First-principles data

migration of In atoms through the bulk copper lattice was studied in r²SCAN (remark: this method missed its lab check), where its In–V pair migration energy (Cu sites) equals 0.83 eV.